Computed values

PBE gives tetragonal SiPb (space group I-4m2) a volume of 25.2 Å³ per atom.
PBEsol gives Hg2AsCl (space group P3m1) a volume of 29.8 Å³ per atom.